Simulation summary

compound, case, method, remark, result
the reaction HCO* → CO* + H* on Al-terminated Ni2Al3(10-11), -, optB88-vdW//rev-vdW-DF2, the same calculation in rev-vdW-DF2 missed its lab check; a much lower path may exist, "intrinsic activation energy of the surface step, from the adsorbed reactant 1.77 eV"
CH3OH* dissociating to CH3* + OH* on Ru(0001) carrying 1.3 preadsorbed (Cp) per square nanometre, 1.59 nm² cell, r2SCAN+rVV10//rev-vdW-DF2, "the same calculation in rev-vdW-DF2 missed its lab check on clean surfaces' barriers; a structure isn't fully relaxed; a lower path, on which other bonds change too, may exist", "intrinsic activation energy of the surface step, from the adsorbed reactant 1.42 eV; reverse activation barrier from the separately adsorbed products 2.51 eV; transition-state level on the energy profile, with the gas-phase reactant as zero 0.59 eV"